First-principles data

Calculations on a vacancy on the nitrogen sublattice adjacent to aluminum-site yttrium in AlN (aluminum nitride) (charge +2, spin 1/2, about Cs symmetry, nucleus: N with 4 Al at 1.84 to 1.92 Å, 1.84 Å from the atom with the most spin, mean of 2 alike) with DD-PBE0 on HSE06 geometries yield an isotropic hyperfine parameter A_iso of ¹⁴N of 7.81 MHz, a ¹⁴N anisotropic hyperfine constant b (A∥ = a + 2b) of 2.02 MHz, a ¹⁴N NQCC of 0.47 MHz and a site spin magnetisation (Voronoi-cell integration) of 0.039 electrons.